{"compound": "tetragonal Fe12Pt3Pd", "space_group": "No. 139", "system": "neutral platinum vacancy defect (site 2 of 2), 32-atom host supercell", "method": "GGA-PBEsol", "average outward breathing displacement of the defect's nearest neighbours [Å]": -0.069, "maximum host-atom displacement [Å]": 0.078}
{"compound": "monoclinic Ta5NbC6 (100)", "space_group": "No. 12", "system": "4.7-Å-thick slab", "method": "r²SCAN", "electronic density of states near the Fermi level (within about 0.2 eV) [states/eV per atom]": 0.606}
{"compound": "tetragonal Ga3P2As (100)", "space_group": "No. 119", "system": "5.8-Å-thick slab", "method": "LDA", "EA [eV]": 5.22}
{"compound": "tetragonal LaSbTe (100)", "space_group": "No. 129", "system": "6.5-Å-thick slab", "method": "GGA-PBEsol", "WF [eV]": 4.30}
{"compound": "trigonal TiHfNbC3", "space_group": "No. 156", "system": "nitrogen dopant on a carbon site (next to 3 Hf and 3 Nb), doped with 16.7% nitrogen", "method": "SCAN", "electronic density of states near the Fermi level (within about 0.4 eV) [states/eV per atom]": 0.253}
{"compound": "c-BN (110)", "system": "19.1-Å-thick slab", "method": "HSE06@PBE", "ionization potential [eV]": 7.62}
{"compound": "orthorhombic GeSiC (010)", "space_group": "No. 44", "system": "3.4-Å-thick slab", "method": "GGA-PBEsol", "E_surf [J/m²]": 0.96}
{"compound": "Ti3NbAl2C2", "space_group": "P3m1", "system": "N substituting for C (next to 3 Nb and 3 Ti), 1 in 8", "method": "r²SCAN+SOC", "electronic density of states near the Fermi level (within about 0.4 eV) [states/eV per atom]": 0.342}
{"compound": "orthorhombic WMo", "space_group": "No. 65", "method": "PET-MAD-S 1.6 (machine-learned potential)", "atomic volume [Å³/atom]": 15.9}
{"compound": "monoclinic LaTaO4 (001)", "system": "3.8-Å-thick slab", "method": "GGA-PBEsol", "EA [eV]": 1.55}
{"compound": "monoclinic In2GaAl3SbAs5", "space_group": "No. 8", "method": "GGA-PBEsol", "atomic volume [Å³/atom]": 25.5}
{"compound": "rhombohedral Hf2CuAl3", "space_group": "No. 166", "method": "GGA-PBE", "electronic density of states near the Fermi level (within about 0.4 eV) [states/eV per atom]": 0.680}
{"compound": "monoclinic WMo3STe7", "space_group": "No. 6", "system": "chlorine dopant on a sulfur site, 1/4 substitution", "method": "r²SCAN", "remark": "doubtful: it includes the strain energy of another functional's geometry", "substitution energy [eV]": 0.32}
{"compound": "tetragonal NbSiAs (100)", "space_group": "No. 129", "system": "10.5-Å-thick slab", "method": "PBE+SOC", "electronic density of states near the Fermi level (within about 0.2 eV) [states/eV per atom]": 0.426}
{"compound": "monoclinic GeSiO4", "space_group": "No. 14", "system": "neutral germanium antisite on the silicon site, pure-element reservoirs, 36-atom supercell", "method": "PET-OMat-S (machine-learned potential)", "defect formation enthalpy ΔHf [eV]": 3.06}
{"compound": "orthorhombic PdNiGe2 (010)", "space_group": "No. 26", "system": "17.8-Å-thick slab", "method": "LDA", "WF [eV]": 4.61}
{"compound": "orthorhombic Hf3ZrO8", "space_group": "No. 25", "system": "nitrogen dopant on an oxygen site (site 3 of 6), doped with 12.5% nitrogen", "method": "HSE", "remark": "doubtful", "calculated max. energy gap near EF [eV]": 4.116, "M_tot per cell [μ_B]": 0.333, "maximum site-projected spin moment [μ_B]": 0.205}
{"compound": "tetragonal NbP (110)", "space_group": "No. 109", "system": "5.9-Å-thick slab", "method": "GGA-PBE", "WF [eV]": 3.83}
{"compound": "delta-TiH2", "space_group": "Fm-3m", "system": "(111) surface, 12.8 Å film", "method": "GGA-PBE", "film thickness measured between the outermost atomic centers [Å]": 11.99, "minimum nearest-neighbour distance [Å]": 1.895}
{"compound": "monoclinic PtNiSiGe", "space_group": "No. 4", "method": "PW91", "electronic density of states near the Fermi level (within about 0.4 eV) [states/eV per atom]": 0.310}
{"compound": "orthorhombic Co2PtNi", "space_group": "No. 47", "method": "rev-vdW-DF2", "formation energy [eV per atom]": -0.03}
{"compound": "monoclinic MoAs2 (100)", "space_group": "No. 12", "system": "15.8-Å-thick slab", "method": "MACE-MPA-0 (machine-learned potential)", "E_surf [J/m²]": 1.38}
{"compound": "cubic AlH3", "space_group": "No. 227", "method": "GGA-PBEsol", "εs": 7.7}
{"compound": "orthorhombic Ta2O5 (010)", "space_group": "No. 65", "system": "13.0-Å-thick slab", "method": "r²SCAN", "ionization potential [eV]": 5.87}
{"compound": "orthorhombic SiGe2", "space_group": "No. 20", "method": "GFN1-xTB (tight binding)", "mixing enthalpy (reference states: Ge and Si, both in space group P43212) [meV atom⁻¹]": -43.76}
{"compound": "monoclinic Pd3IrPt2Ge3", "space_group": "No. 6", "method": "revTPSS", "electronic density of states near the Fermi level (within about 0.4 eV) [states/eV per atom]": 0.370, "formation energy referenced to the Pm phases of PdPtGe and PdIrGe [meV atom⁻¹]": 13.96}
{"compound": "orthorhombic Ga2AlAsSb2 (100)", "space_group": "No. 44", "system": "8.5-Å-thick slab", "method": "GGA-PBEsol", "ionization potential [eV]": 4.70}
{"compound": "orthorhombic TiMo2CrB4", "space_group": "No. 38", "system": "neutral nitrogen interstitial, 24-atom host supercell", "method": "r²SCAN", "electronic density of states near the Fermi level (within about 0.4 eV) [states/eV per atom]": 0.391, "spin polarisation of the electronic states near the Fermi level [%]": 25.16, "M_tot per cell [μ_B]": 5.323, "maximum site-projected spin moment [μ_B]": 1.805}
{"compound": "trigonal Pb4CdSnTe6", "space_group": "No. 164", "system": "antimony dopant on a lead site (site 2 of 2), 1/12 substitution", "method": "PET-OMat-S (machine-learned potential)", "substitution energy [eV]": 0.77}
{"compound": "tetragonal LiMnAsO4", "space_group": "No. 82", "method": "PET-OMat-S (machine-learned potential)", "polycrystalline shear modulus in the Voigt-Reuss-Hill approximation [GPa]": 17.08, "Young's modulus (Voigt–Reuss–Hill average) [GPa]": 45.97, "elastic modulus C11 [GPa]": 67.94, "elastic modulus C12 [GPa]": 39.23, "elastic modulus C13 [GPa]": 44.51, "elastic modulus C33 [GPa]": 56.43}
{"compound": "cubic SrCaHfGeO6", "space_group": "No. 216", "method": "GW (G₀W₀@PBEsol)", "calculated energy gap [eV]": 6.39}
{"compound": "rhombohedral BaSrPI", "space_group": "No. 160", "system": "neutral barium vacancy defect, pure-element reservoirs, 28-atom supercell", "method": "GGA-PBEsol", "defect formation enthalpy ΔHf [eV]": 4.71}